First-principles data

Mg4ZnSe5 [R3m], pressurized to 6 GPa by r²SCAN → lattice constant a 4.030 Å, lattice constant c 49.58 Å, density 3.983 g/cm³, mean distance to the nearest neighbour 2.459 Å, shortest distance from Mg to its first shell of neighbours 2.476 Å, longest distance from Mg to its first shell of neighbours 2.496 Å
Ti2SSeTe2 [P3m1], -2.4% biaxial strain in the (0001) plane by rVV10 → volume 24.0 Å³ per atom
HfWTi2Si4 [Pmm2] by r²SCAN → computed band gap 0.00 eV
LaCuSi [P-6m2] by revTPSS → density of states within about 0.2 eV of the Fermi level 0.749 states/eV per atom, mean Fermi velocity 2.789 10⁵ m/s
AgInS2 (silver indium sulfide) [P3m1] by r²SCAN → density 5.498 g/cm³, mean distance to the nearest neighbour 2.530 Å, lattice constant a 3.808 Å, lattice constant c 6.896 Å, mean distance from the In site to its 6 nearest neighbours 2.645 Å; vs experiment: AgInS2 (chalcopyrite, I-42d): density 5 g/cm³ (X-ray)
Na3HF2 [P-3m1] by HSE06 → lattice constant a 3.312 Å, lattice constant c 8.121 Å, density 2.324 g/cm³, mean distance to the nearest neighbour 2.337 Å
CdZn3GeO6 [R3m] by GGA-PBEsol → lowest optical phonon at the zone centre (negative if imaginary) 38.90 cm⁻¹
SrMgO2 [P4/mmm] by MACE-MPA-0 (machine-learned potential) → formation energy -2.50 eV per atom
RbKO2 [C2/c], +1.5% uniaxial strain along [001] by B1WC → computed band gap 3.61 eV
CaLaAuIn [F-43m] by HSE06 → elastic constant C44 29.76 GPa, Poisson's ratio (Hill average) 0.333, longitudinal speed of sound in a polycrystal 3.250 km/s, transverse speed of sound in a polycrystal 1.628 km/s, elastic Debye temperature 179.3 K
NaClF6 [R-3] by PBE0-1/3 → lowest optical phonon at the zone centre (negative if imaginary) -158.6 cm⁻¹
Mg2Cd3SeTe4 [R3m], biaxial ε_∥ = +0.8%, (10-10) plane by GGA-PBEsol → lowest optical phonon at the zone centre (negative if imaginary) 21.03 cm⁻¹